Computed values

Compound; Space group; Functional; Softest optical mode frequency at q = 0 (negative if unstable) [cm⁻¹]; Mean electronic dielectric constant ε∞; Direction-averaged n(0)
Al2GaYN4; Pm; r²SCAN; 125.0; 5.300; 2.302